First-principles data

DyEu₄Cd₂₄ (I4̄3m)
functional: PBE+U
energy of formation: -0.20 eV per atom